Simulation summary

crystal  space group  case  functional  remark  result
W2MoS4Te2  -  neutral antisite Te on the S sublattice (site 4 of 4) in a sheet, relative to the pure elements, supercell of 27 atoms  vdW-DF3-opt2  doubtful: it includes the strain energy of another functional's geometry  defect formation energy 1.2 eV
(100)-oriented AuCu2In4 surface  C2/m, #12  film 10.7 angstroms in thickness  DFT-r2SCAN  -  mean distance to the nearest neighbour 2.648 Å; distance between the film's outermost nuclei 10.07 Å; shortest distance between two atoms 2.579 Å